Calculated properties

compound & symmetry & method & result \\
\hline
Sn8Ge7MoF48 & Fmmm & r²SCAN0 & crystal density 3.52 g/cc; energy relative to competing phases 54 meV atom⁻¹ \\
AlLaBaO4 & P212121 & r²SCAN+rVV10 & crystal density 5.90 g/cc; energy relative to competing phases -13 meV atom⁻¹; cohesive energy 6.56 eV per atom \\
Sn2Ir2Sr3 & Pbcm & DFT-r2SCAN & crystal density 7.78 g/cc; energy relative to competing phases 14 meV atom⁻¹; cohesive energy 4.35 eV per atom; DOS at the Fermi level 0.38 per eV per atom \\
Rh7Zr3Si4 & C2/m & DFT-r2SCAN & crystal density 8.68 g/cc; energy relative to competing phases -9 meV atom⁻¹; cohesive energy 6.33 eV per atom; DOS at the Fermi level 0.47 per eV per atom \\